{"formula": "freestanding HfO2 membrane with (011) faces and 7 cation layers, derived from the centrosymmetric Pbcn polymorph", "case": "indexed on a 4.9 × 5.7 × 5.2 Å cell, bare", "xc": "r2SCAN+rVV10", "remark": "this method missed its lab check", "percentage change from bulk in the separation of cation layers 1 and 2 (labelled from the surface inwards, mean of upper and lower faces) [%]": -18.7, "percentage change from bulk in the separation of cation layers 2 and 3 (labelled from the surface inwards, mean of upper and lower faces) [%]": 1.0, "percentage change from bulk in the separation of cation layers 3 and 4 (labelled from the surface inwards, mean of upper and lower faces) [%]": 1.6}
{"formula": "c-ZrO2 (111) slab in vacuum (Fm-3m, 5 cation layers)", "case": "bare, held to its symmetry", "xc": "r2SCAN+rVV10", "remark": "this method missed its lab check; keeps its phase only while its symmetry is held", "percentage change from bulk in the separation of cation layers 1 and 2 (labelled from the surface inwards, mean of upper and lower faces) [%]": -1.7, "percentage change from bulk in the separation of cation layers 2 and 3 (labelled from the surface inwards, mean of upper and lower faces) [%]": 0.2}
{"formula": "isolated slab with 8 metal-atom layers built from bulk P42/nmc Hf0.5Zr0.5O2 in the (112) orientation", "case": "indexed on a 3.6 × 3.6 × 5.2 Å cell, Hf and Zr in alternate planes, with 3 × (O replaced by NH) on each face per 37 Å² cell", "xc": "r2SCAN+rVV10", "remark": "not checked against measurements", "percentage change from bulk in the separation of cation layers 1 and 2 (labelled from the surface inwards, mean of upper and lower faces) [%]": -14.2, "percentage change from bulk in the separation of cation layers 2 and 3 (labelled from the surface inwards, mean of upper and lower faces) [%]": 4.3, "percentage change from bulk in the separation of cation layers 3 and 4 (labelled from the surface inwards, mean of upper and lower faces) [%]": 0.9, "percentage change from bulk in the separation of cation layers 4 and 5 (labelled from the surface inwards, mean of upper and lower faces) [%]": -1.0}
{"formula": "a free-standing (110) film of 4 cation layers cut from rutile (P42/mnm) GeO2", "case": "2×1 cell, with 2 H2O taken up on each face per 36 Å² cell", "xc": "r2SCAN+rVV10", "remark": "not checked against measurements", "percentage change from bulk in the separation of cation layers 1 and 2 (labelled from the surface inwards, mean of upper and lower faces) [%]": 0.0, "percentage change from bulk in the separation of cation layers 2 and 3 (labelled from the surface inwards, mean of upper and lower faces) [%]": -0.1}
{"formula": "unsupported 2-cation-layer slab model of the brookite TiO2 (210) surface", "case": "indexed on a 9.2 × 5.4 × 5.1 Å cell, bare", "xc": "r2SCAN+rVV10", "remark": "this method missed its lab check", "percentage change from bulk in the separation of cation layers 1 and 2 (labelled from the surface inwards, mean of upper and lower faces) [%]": -0.4}